{"formula": "HfIrPt", "sg": "Pnma", "case": "(210) surface", "xc": "r²SCAN", "work function [eV]": 4.6}